Simulation summary

Crystal; Method; Remark; Result
cubic SrSe (100)/trigonal Mg3Nb6O11 (01-12) stack; r²SCAN+rVV10 with HSE06 band edges; -; "VBM of SrSe relative to Mg3Nb6O11 -2.14 eV; CBM of SrSe relative to Mg3Nb6O11 -0.38 eV"
Hf3Ge2/c-BN (110) Schottky junction; r2SCAN meta-GGA; -; γ_int 3.38 J/m²
rhombohedral RbHoSe2 (0001) deposited on hexagonal CdSe (10-10); r²SCAN+rVV10; -; "W_sep 0.29 J/m²; minimum interfacial distance 3.62 angstrom; potential step due to the interface dipole -2.54 eV"
film of Mo (110) on wurtzite-type BeO (11−20); r²SCAN+rVV10; -; equilibrium interface separation deq 2.25 angstrom
tetragonal ZrO2 (001)/orthorhombic Ba2ZnSb2 (010) stack; r²SCAN+rVV10 with HSE06 band edges; -; "VBM of ZrO2 relative to Ba2ZnSb2 -4.41 eV; CBM of ZrO2 relative to Ba2ZnSb2 0.67 eV"
MoNi3 on GaP(110); r²SCAN with HSE06 band edges; this method failed its lab check; "φBn 1.24 eV; φBp 0.99 eV"
Hf2Ni/GaAs (001) Schottky junction; r2SCAN meta-GGA; -; γ_int -0.05 J/m²
β-AlIn0.25Ga0.75O3/β-Ga2O3 heterojunction, strained to β-AlIn0.25Ga0.75O3 (010); a dielectric-dependent hybrid + spin-orbit coupling; -; "CBM of β-Ga2O3 relative to β-AlIn0.25Ga0.75O3 -0.622 eV; calculated band gap Eg of β-AlIn0.25Ga0.75O3 5.796 eV; calculated band gap Eg of β-Ga2O3 5.113 eV"
ScPt/diamond (001) Schottky junction; r2SCAN meta-GGA; -; γ_int 3.20 J/m²
film of Na (110) on orthorhombic perovskite-type LaScO3 (001); r²SCAN+rVV10 with HSE06 band edges; -; φBn 1.54 eV
AuCu3/ZnSe (001) Schottky junction; r²SCAN with HSE06 band edges; this method failed its lab check; "φBn 1.13 eV; φBp 1.16 eV"
cubic ScNiSb (100)/tetragonal SnO (001) stack; r²SCAN+rVV10 with HSE06 band edges; -; "VBM of ScNiSb relative to SnO 0.44 eV; CBM of ScNiSb relative to SnO 0.56 eV"